Simulation summary

compound & space group & case & functional & remark & lowest thermodynamically stable charge state [e] \\
\hline
CaF2 & Fm-3m & interstitial C & r2SCAN with HSE06 band edges & a lower state may be missing & -3 \\
α-quartz SiO2 & P3221 & Pd on Si's site & r2SCAN with HSE06 band edges & - & -4 \\